Simulation summary

r2SCAN+U+rVV10 predicts that C2H9N2O5PTi [P21/c] has an exfoliation energy without relaxing the layer of 97.3 meV/Å², a layer spacing in the crystal of 9.06 Å and a shortest contact between layers of 1.78 Å.

RPA+ on HSE06's orbitals gives Zr-vacancy-assisted migration of Zr-site Ga in ZrO2 (monoclinic, charge state -5) (remark: The guest and the vacancy have formal charges of one sign, so they may repel, and be kept together only by the definition; this method missed its lab check) a migration barrier (along [0 1 0]) of 2.58 eV.

r²SCAN gives a dilute W impurity in MoRu7 [P-6m2] (remark: it replaces Mo; with a chemical potential of -0.29 eV for the replaced atom) a heat of solution from its element of -0.31 eV.

HSE predicts that N on O's site in Bi3InMo2O12 [C2/c] (site 8f at 0.09 0.48 0.09) has a transition level above valence band (+3/+2) of 0.91 eV and a transition level below conduction band (+3/+2) of 3.05 eV.